Calculations on tetragonal Ga3Au4ScCa2 (space group P-4m2) with DFT-r2SCAN yield an optical absorption per unit volume of a small spherical particle in water between 400 and 700 nm of 23 μm²/μm³ and an optical absorption per unit volume of a small spherical particle in water between 700 and 1350 nm of 5.6 μm²/μm³. With r2SCAN+U, we obtain for monoclinic Ti2CrSr3O9 (space group C2/m) an electron DOS effective mass of 2.0 m0, a N_c at 300 K of 7.2e+19 per cm³, a separation between the lowest conduction band and the next one of the same spin of 1.24 eV, a hole effective mass m_p* of 4.2 m0, a valence band DOS mass of 5.6 m0 and an effective density of states at the valence band edge at 300 K of 3.3e+20 per cm³. With DFT-r2SCAN, we obtain for AuGe13Si17P (space group Pm) an average QTAIM atomic volume of Au of 28.1 Å³, an average QTAIM atomic volume of Ge of 22.6 Å³, an average QTAIM atomic volume of Si of 19.4 Å³ and an average QTAIM atomic volume of P of 24.2 Å³. Calculations on tetragonal Mg3Ge2 (space group P43212) with DFT-r2SCAN yield an EFG V_zz (Ge) of 7.34 ×10²¹ V/m², an EFG asymmetry parameter η at the Ge site of 0.22, a magnitude of the Ge quadrupole coupling constant of 34.8 MHz and a highest-frequency Ge NQR line of 5.77 MHz.